DFT results

Task: estimate the r2SCAN result for hexagonal HoMg2Cu9 (P63/mmc) (remark: metallic, and in good metals electrons carry most of the heat).
Answer: K/G 2.41, speed of longitudinal sound waves 4.80 km s⁻¹, v_t 2.48 km s⁻¹, mean sound speed 2.78 km s⁻¹, Debye temperature (Θ_D) 342 K and minimal lattice thermal conductivity (k_min) 0.93 W m⁻¹ K⁻¹